- Sr2Ag2Ga [C2/m]: r²SCAN unscreened Drude plasma energy 3.03 eV, lowest bare plasma energy over all polarisations 2.18 eV, ħω of the lowest plasmon 8.22 eV, negative of the ratio of the real to the imaginary part of the permittivity at 633 nm 0.48, αs (opaque sample) 37 %, T_vis of a 10 nm film 36 %
- GaMgCa3 [Pm-3m]: r²SCAN unscreened Drude plasma energy 3.22 eV, ħω of the lowest plasmon 10.34 eV, negative of the ratio of the real to the imaginary part of the permittivity at 633 nm 1.0, αs (opaque sample) 37 %, T_vis of a 10 nm film 51 %, mean imaginary part of the interband dielectric function from 800 to 2500 nm 34